Calculated properties

Compound & System & Method & Remark & Result \\
\hline
amorphous HfO2 with 6.7 OH/nm² & tetrakis(tert-butoxo)hafnium adsorbed on a full inhibitor layer of acetylacetone (enol) (bound by Hacac + OH* → C5H7O2* + H2O; 3.3 per nm²), 1.19 nm² surface unit cell, gas-phase pressure of 10 Pa & transition-state theory on optB88-vdW//r2SCAN+rVV10 & not checked against measurements; crowded by its periodic images; one patch of a glass that a learned potential made; with estimated vibrations & common logarithm of the fraction of sites occupied by the intact molecule at equilibrium at 250 °C, disregarding reactions -3.8 \\
amorphous SiO2 with 4.1 OH per nm² & HfCl4 adsorbed on a full inhibitor layer of butyl(dimethylamino)dimethylsilane (bound by SiMe2(nBu)(NMe2) + H* → SiC6H15* + C2H7N; 2.1 per nm²), less one molecule per cell,, 1.45 nm² cell, gas at 10 Pa & transition-state theory on r2SCAN+rVV10 & not checked against measurements; one patch of a glass that a learned potential made; the slab has a lower form; with estimated vibrations & common logarithm of the fraction of sites occupied by the intact molecule at equilibrium at 250 °C, disregarding reactions -4.6 \\
clean Mo(110) & MoO2Cl2 adsorbed on a full inhibitor layer of 3-hexyne (bound by hexyne → C6H9* + ½ H2; 3.3 per nm²), less one molecule per cell,, 1.54 nm² surface unit cell, gas-phase pressure of 10 Pa & transition-state theory on rev-vdW-DF2//r2SCAN+rVV10 & not checked against measurements; with estimated vibrations & common logarithm of the fraction of sites occupied by the intact molecule at equilibrium at 400 °C, disregarding reactions 0.0 \\
clean Cu(111) & tetrakis(dimethylamido)hafnium adsorbed on a full inhibitor layer of methanethiol (bound by MeSH → CH3S* + ½ H2; 6.1 per nm²), 1.48 nm² surface unit cell, gas-phase pressure of 10 Pa & transition-state theory on r2SCAN+rVV10 & not checked against measurements; with estimated vibrations & common logarithm of the fraction of sites occupied by the intact molecule at equilibrium at 250 °C, disregarding reactions -9.7 \\
amorphous Si3N4 with 4.3 NH2 and 4.3 NH per nm² & Mo(CO)6 adsorbed on a full inhibitor layer of trichloro(propyl)silane (bound by Si(nPr)Cl3 + H* → SiC3H7Cl2* + HCl; 2.6 per nm²), less one molecule per cell,, 1.16 nm² cell, gas at 10 Pa & transition-state theory on r2SCAN+rVV10 & not checked against measurements; one patch of a glass that a learned potential made; the slab has a lower form; with estimated vibrations & common logarithm of the fraction of sites occupied by the intact molecule at equilibrium at 250 °C, disregarding reactions -8.3 \\
amorphous Al2O3 with 7.2 OH/nm² & Mo(CO)6 adsorbed on a full inhibitor layer of acetylacetone (enol) (bound by Hacac + OH* → C5H7O2* + H2O; 3.6 per nm²), less one molecule per cell,, 1.11 nm² surface unit cell, gas-phase pressure of 10 Pa & transition-state theory on rev-vdW-DF2//r2SCAN+rVV10 & not checked against measurements; one patch of a glass that a learned potential made; the slab has a lower form; with estimated vibrations & common logarithm of the fraction of sites occupied by the intact molecule at equilibrium at 250 °C, disregarding reactions -9.7 \\
clean W(110) & MoCl5 adsorbed on a full inhibitor layer of N,N-dimethylaniline (bound by PhNMe2 → C8H10N* + ½ H2; 2.0 per nm²), less one molecule per cell,, 1.48 nm² surface unit cell, gas-phase pressure of 10 Pa & transition-state theory on optB88-vdW//r2SCAN+rVV10 & not checked against measurements; with estimated vibrations & common logarithm of the fraction of sites occupied by the intact molecule at equilibrium at 400 °C, disregarding reactions 0.0 \\
hydroxylated monoclinic ZrO2(-111) with 4.5 bridging OH nm⁻² & tricarbonyl(trimethylenemethane)ruthenium adsorbed on a full inhibitor layer of acetylacetone (enol) (bound by Hacac + OH* → C5H7O2* + H2O; 3.0 per nm²), 1.33 nm² surface unit cell, gas-phase pressure of 10 Pa & transition-state theory on rev-vdW-DF2//r2SCAN+rVV10 & not checked against measurements; with estimated vibrations & common logarithm of the fraction of sites occupied by the intact molecule at equilibrium at 250 °C, disregarding reactions -10.4 \\
bare Ru(0001) & bis(ethylcyclopentadienyl)ruthenium adsorbed on a full inhibitor layer of benzotriazole (bound by benzotriazole → C6H5N3*; 1.9 per nm²), less one molecule per cell,, 1.57 nm² cell, gas at 10 Pa & transition-state theory on r2SCAN+rVV10 & not checked against measurements; with estimated vibrations & common logarithm of the fraction of sites occupied by the intact molecule at equilibrium at 250 °C, disregarding reactions 0.0 \\
pristine TiN(100) & HfCl4 adsorbed on a full inhibitor layer of pyridine (bound by pyridine → C5H4N* + ½ H2; 4.5 per nm²), less one molecule per cell,, 1.78 nm² surface unit cell, gas-phase pressure of 10 Pa & transition-state theory on rev-vdW-DF2//r2SCAN+rVV10 & not checked against measurements; with estimated vibrations & common logarithm of the fraction of sites occupied by the intact molecule at equilibrium at 250 °C, disregarding reactions -7.4 \\
Cu2O(100) with 5.6 bridging OH per nm² (a model of copper's native oxide) & MoCl5 adsorbed on a full inhibitor layer of butanethiol (bound by BuSH + OH* → C4H9S* + H2O; 5.6 per nm²), less one molecule per cell,, 1.43 nm² cell, gas at 10 Pa & transition-state theory on r2SCAN+rVV10 & not checked against measurements; with estimated vibrations & common logarithm of the fraction of sites occupied by the intact molecule at equilibrium at 400 °C, disregarding reactions -1.5 \\
amorphous MoO3 with 4.1 OH per nm² (a model of molybdenum's native oxide) & MoO2Cl2 adsorbed on a full inhibitor layer of butanethiol (bound by BuSH + OH* → C4H9S* + H2O; 4.1 per nm²), 1.46 nm² cell, gas at 10 Pa & transition-state theory on optB88-vdW//r2SCAN+rVV10 & not checked against measurements; one patch of a glass that a learned potential made; with estimated vibrations & common logarithm of the fraction of sites occupied by the intact molecule at equilibrium at 400 °C, disregarding reactions -7.6 \\
bare C54-TiSi2(001) & HfCl4 adsorbed on a full inhibitor layer of butanal (bound by butanal → C4H7O* + H*; 3.8 per nm²), 1.57 nm² cell, gas at 10 Pa & transition-state theory on r2SCAN+rVV10 & not checked against measurements; the inhibitors move aside, over an unknown barrier; the slab has a lower form; with estimated vibrations & common logarithm of the fraction of sites occupied by the intact molecule at equilibrium at 250 °C, disregarding reactions -0.1 \\
clean Co(0001) & MoOF4 adsorbed, 0.84 nm² surface unit cell, gas-phase pressure of 10 Pa & transition-state theory on r2SCAN+rVV10 & the adsorbed molecule has a nearly broken bond & common logarithm of the fraction of sites occupied by the intact molecule at equilibrium at 250 °C, disregarding reactions 0.0 \\